DFT results

Task: estimate the RPBE-D3//r²SCAN+rVV10 result for ZrCl4 adsorbed on GaAs(110), with one OH on each top Ga and one H on each top As (coverage 0.74 per nm², intact) (remark: not checked against measurements; the surface is metastable, as it has a lower form; at best metastable, as a reacted form is lower in r2SCAN+rVV10).
Answer: adsorption energy (negative if bound) -1.34 eV

Q: What does RPBE//rev-vdW-DF2 give for the SiH<sub>2</sub>I<sub>2</sub> adsorbate on the Si termination of Mo<sub>3</sub>Si(110) with an existing PF<sub>3</sub> adlayer (3.7 PF<sub>3</sub> nm⁻²) (lateral cell area: 1.35 nm²) (remark: the same calculation in rev-vdW-DF2 missed its lab check on clean surfaces; the layer rearranges into a higher form than its reference, and a lower one may exist)?
A: The adsorption energy (negative if bound) is 1.04 eV.

Q: What does r²SCAN+rVV10//rev-vdW-DF2 give for AlI<sub>3</sub> adsorbed on an Al<sub>3</sub>Sc(111) surface terminated by aluminum and scandium and already carrying 3.0 cyclopentadienyl ligands per square nanometer (lateral cell area: 2.03 nm²) (remark: the same calculation in rev-vdW-DF2 missed its lab check on clean surfaces; an adsorbed state may be short-lived; may include a further rebuilding of the surface)?
A: The adsorption energy (negative if bound) is -1.16 eV.

Task: estimate the r²SCAN+rVV10 result for SiMe3(NMe2) adsorbed on AlN(10-10), with one OH on each top Al and one H on each top N (intact molecule, surface coverage 1.08 nm^-2) (remark: not checked against measurements; the surface is metastable, as it has a lower form).
Answer: adsorption energy (negative if bound) -0.75 eV

Q: What does ωB97M-V//r²SCAN+rVV10 give for CO/Si(111)-(2×2) adatom/rest-atom reconstruction (bare) (intact molecule, surface coverage 0.65 nm^-2) (remark: the same calculation in r2SCAN+rVV10 missed its lab check; at best metastable, as a reacted form is lower in r2SCAN+rVV10)?
A: The adsorption energy (negative if bound) is 0.09 eV.

Task: estimate the RPBE-D3//r²SCAN+rVV10 result for acetic acid adsorbed on amorphous Ta2O5 with 4.7 OH per nm² (coverage 0.79 per nm², intact) (remark: not checked against measurements; one small patch, and a learned potential made the glass; the surface is metastable, as it has a lower form; at best metastable, as a reacted form is lower in r2SCAN+rVV10).
Answer: adsorption energy (negative if bound) -0.99 eV

Task: estimate the rev-vdW-DF2 result for CF<sub>2</sub> on unpassivated TaC(100) (intact molecule, surface coverage 0.78 nm^-2) (remark: the same calculation in r2SCAN+rVV10 missed its lab check; at best metastable, as a reacted form is lower in r2SCAN+rVV10).
Answer: adsorption energy (negative if bound) -1.87 eV

Task: estimate the ωB97M-V//r²SCAN+rVV10 result for ZrCp(NMe2)3 adsorbed on Si0.5Ge0.5(100), with OH on each dimer's Si and H on its Ge, on alternate sides of the row (intact molecule, surface coverage 0.82 nm^-2) (remark: not checked against measurements; one random arrangement of the alloy; at best metastable, as a reacted form is lower in r2SCAN+rVV10).
Answer: adsorption energy (negative if bound) -1.26 eV

Q: What does RPBE-D3//r²SCAN+rVV10 give for BF<sub>3</sub> on fluorinated bixbyite In<sub>2</sub>O<sub>3</sub>(111) (3.4 bridging F/nm²) (intact molecule, surface coverage 0.56 nm^-2) (remark: not checked against measurements)?
A: The adsorption energy (negative if bound) is -0.99 eV.

Task: estimate the r²SCAN+rVV10 result for SF<sub>6</sub> adsorbed on hydroxylated β-Ga<sub>2</sub>O<sub>3</sub>(010) with 5.8 terminal OH and 5.8 bridging OH per nm² (intact molecule, surface coverage 0.73 nm^-2) (remark: not checked against measurements).
Answer: adsorption energy (negative if bound) -0.40 eV

Task: estimate the ωB97M-V//r²SCAN+rVV10 result for acetic acid adsorbed on fluorinated bixbyite Y2O3(111), with 9.3 F per nm² (intact molecule, surface coverage 0.52 nm^-2) (remark: not checked against measurements; one of several forms of this termination; at best metastable, as a reacted form is lower in r2SCAN+rVV10).
Answer: adsorption energy (negative if bound) -1.14 eV

Task: estimate the rev-vdW-DF2 result for CH<sub>3</sub>OH(ads) on Br-precovered Mo(321) with an Br areal density of 6.3 × 10^14 cm⁻² (lateral cell area: 1.11 nm²) (remark: this method missed its lab check on clean surfaces).
Answer: adsorption energy (negative if bound) -0.77 eV and change in adsorption energy from the clean surface (positive if weaker) 0.27 eV

Q: What does RPBE//rev-vdW-DF2 give for Ru(CO)4 adsorbed on Ru/Si-terminated CsCl-type RuSi(110) precovered with 14.4 Si per nm² (0.97 nm² cell) (remark: the same calculation in rev-vdW-DF2 missed its lab check on clean surfaces; an adsorbed state may be short-lived)?
A: The adsorption energy (negative if bound) is -0.81 eV.

Q: What does optB88-vdW//rev-vdW-DF2 give for atomic I on Ir (111) pre-dosed with Me-amd at 2.5 nm⁻² (1.61 nm² cell, Me-amd: N,N'-dimethylacetamidinate) (remark: the same calculation in rev-vdW-DF2 missed its lab check on clean surfaces)?
A: The adsorption energy (negative if bound) is -2.93 eV.

Q: What does RPBE//rev-vdW-DF2 give for adsorbed H<sub>2</sub> on Ru(10-15) bearing 1.8 preadsorbed 2,3-dimethylbutadiene (dmbd) molecules per nm² (1.69 nm² cell, dmbd: 2,3-dimethylbutadiene) (remark: the same calculation in rev-vdW-DF2 missed its lab check on clean surfaces; an adsorbed state may be short-lived; it may split as it lands)?
A: The adsorption energy (negative if bound) is -0.33 eV.

Q: What does r²SCAN+rVV10 in VASP give for GaMe3 adsorbed on bare amorphous Al2O3 (intact molecule, surface coverage 0.90 nm^-2) (remark: not checked against measurements; partly dissociated, with a bond stretched by over 18%; one small patch, and a learned potential made the glass; at best metastable, as a reacted form is lower in r2SCAN+rVV10)?
A: The adsorption energy (negative if bound) is -1.94 eV.

Task: estimate the r²SCAN+rVV10 result for AsH<sub>3</sub> on fluorinated anatase-phase TiO<sub>2</sub>(101) with terminal and bridging F densities of 5.2 and 5.2 nm⁻² (intact molecule, surface coverage 0.86 nm^-2) (remark: not checked against measurements).
Answer: adsorption energy (negative if bound) -0.22 eV

Q: What does optB88-vdW//rev-vdW-DF2 give for the Si<sub>2</sub>Cl<sub>6</sub> adsorbate on the Si termination of CoSi<sub>2</sub>(111) with an existing PF<sub>3</sub> adlayer (1.8 PF<sub>3</sub> nm⁻²) (lateral cell area: 1.12 nm²) (remark: the same calculation in rev-vdW-DF2 missed its lab check on clean surfaces)?
A: The adsorption energy (negative if bound) is -0.83 eV and the change in adsorption energy from the clean surface (positive if weaker) is -0.18 eV.

Q: What does RPBE//rev-vdW-DF2 give for Si<sub>3</sub>H<sub>8</sub> adsorbed on the F-precovered Si-terminated C54-TiSi<sub>2</sub>(111) surface (15.4 F/nm²) (lateral cell area: 1.36 nm²) (remark: the same calculation in rev-vdW-DF2 missed its lab check on clean surfaces; the surface itself rearranges; the layer rearranges into a lower form than its reference; an adsorbed state may be short-lived; it may split as it lands; the layer has a lower arrangement that the search missed; may include a further rebuilding of the surface)?
A: The adsorption energy (negative if bound) is 0.15 eV.

Q: What does r²SCAN+rVV10 give for SiMe3Cl adsorbed on β-Si3N4(10-10) with 4.5 NH2 and 4.5 NH per nm² (intact molecule, surface coverage 0.76 nm^-2) (remark: not checked against measurements)?
A: The adsorption energy (negative if bound) is -0.60 eV.

Task: estimate the r²SCAN+rVV10//rev-vdW-DF2 result for CH<sub>3</sub>N(CH<sub>3</sub>)CH<sub>2</sub>C(CH<sub>3</sub>)O adsorbed on the Al-terminated Ni<sub>2</sub>Al<sub>3</sub>(10-11) surface (remark: the same calculation in rev-vdW-DF2 missed its lab check).
Answer: adsorption energy (negative if bound) -3.34 eV and formation energy (against CH4(g), H2O(g), NH3(g) and H2(g)) 2.76 eV

Task: estimate the RPBE//rev-vdW-DF2 result for the TiF<sub>4</sub> adsorbate on the Al termination of Al<sub>3</sub>Ti(110) with an existing C<sub>2</sub>H<sub>5</sub> adlayer (5.7 C<sub>2</sub>H<sub>5</sub> nm⁻²) (lateral cell area: 1.4 nm²) (remark: the same calculation in rev-vdW-DF2 missed its lab check on clean surfaces; the surface itself rearranges; the layer rearranges into a higher form than its reference, and a lower one may exist; an adsorbed state may be short-lived).
Answer: adsorption energy (negative if bound) 1.35 eV and change in adsorption energy from the clean surface (positive if weaker) 2.59 eV

Task: estimate the HSE06-D3//r²SCAN+rVV10 result for CO/α-quartz SiO<sub>2</sub>(10-10) with 7.6 vicinal Si–OH groups per nm² (intact molecule, surface coverage 0.76 nm^-2) (remark: the same calculation in r2SCAN+rVV10 missed its lab check).
Answer: adsorption energy (negative if bound) -0.21 eV

Q: What does rev-vdW-DF2 give for the Si<sub>2</sub>Cl<sub>6</sub> adsorbate on the Si termination of NiSi<sub>2</sub>(111) with an existing CH<sub>2</sub>CHCH<sub>2</sub> adlayer (5.2 CH<sub>2</sub>CHCH<sub>2</sub> nm⁻²) (lateral cell area: 1.15 nm²) (remark: this method missed its lab check on clean surfaces; the surface itself rearranges; the layer has a lower arrangement that the search missed; the search may have missed a lower arrangement of the layer)?
A: The adsorption energy (negative if bound) is -0.62 eV and the change in adsorption energy from the clean surface (positive if weaker) is -0.12 eV.